Calculated properties

cobalt zirconium silicide (Co6ZrSi4) (space group P-6m2, hexagonal); PET-OMat-S (machine-learned potential) (remark: without LO-TO splitting); ω_max(Γ) 445 cm-1